Crystal & Space group & Case & Theory & Formation enthalpy [eV per atom] \\
\hline
Ba2ZnBiN & P21/m & - & r²SCAN+rVV10 & -0.85 \\
TlBiO$_{2}$(NO$_{3}$)$_{2}$ & P2/c & - & r²SCAN+rVV10 & -0.66 \\
Tl2O2(CO3) & Cmcm & - & r²SCAN+rVV10 & -1.02 \\
Cu$_{2}$ZnO$_{2}$ & I4/mmm & - & DFT (r2SCAN) & -0.81 \\
Cu$_{3}$Zn$_{2}$S$_{4}$ & Pm & - & DFT (PBEsol) & -0.45 \\
Rh3Te & I4/mmm & - & DFT (r2SCAN) & -0.14 \\
BaGeO$_{3}$ & R-3 & - & vdW-DF3-opt2 & -2.27 \\
Ba$_{5}$Nb$_{2}$O$_{10}$ & Cmc2$_{1}$ & - & DFT (r2SCAN) & -3.09 \\
Pd$_{3}$Ga$_{7}$ & Im-3m & non-spin-polarized & DFT (r2SCAN) & -0.42 \\
BaAgSF & Cmme & - & DFT (r2SCAN) & -2.28 \\
F$_6$InSc & R$\bar{3}$ & - & r²SCAN+rVV10 & -3.55 \\
TlCdF$_{3}$ & Pm-3m & - & DFT (r2SCAN) & -2.25 \\
CaLu$_{3}$O$_{2}$N$_{2}$ & R-3m & - & DFT (PBE) & -2.35 \\
LaNiGa$_{2}$ & Cmcm & - & DFT (r2SCAN) & -0.65 \\
Gd2Sb & I4/mmm & - & r²SCAN+rVV10 & -1.02 \\
Li8HgCd3Cl16 & Pm & - & r²SCAN+rVV10 & -1.72 \\
Os$_{2}$ZrAl & Fm-3m & - & DFT (r2SCAN) & -0.49 \\
Pr$_{2}$FeAl$_{4}$Si$_{2}$ & I4/mmm & - & DFT-LDA & -0.54 \\
WSeS & P-3m1 & - & r²SCAN+D4 & -0.76 \\
MgRu$_{2}$Sb & Fm-3m & - & DFT (r2SCAN) & -0.23 \\
PbVO3Br & Pca21 & - & r²SCAN+rVV10 & -2.00 \\
ScNi4Ga2 & P42/mnm & - & DFT (PBE) & -0.43 \\
CsLa2Pa2As5 & R-3m & - & DFT (PBE) & -1.14 \\
BaSiAs$_{2}$ & C2/c & - & DFT (r2SCAN) & -0.76 \\